Computed values

With r2SCAN, we obtain for ZnS (space group P63mc) a r2SCAN band gap without spin-orbit coupling of 2.71 eV. Experiment gives ZnS (β, F-43m) a band gap of 3.54 eV (300 K). With r2SCAN, we obtain for Ba2Au2Sn (space group C2/c, No. 15) a DOS at the Fermi level of 0.20 per eV per atom. Calculations on the 193Ir Mössbauer spectrum of Ta2VIr (space group P42/mmc) with r2SCAN yield an Ir isomer shift δ (vs. Ir metal) of 1.66 mm/s. Calculations on BaSnBr6 (space group C2/m, No. 12) with r2SCAN+rVV10 yield an electron effective mass m* of 0.28 m_0.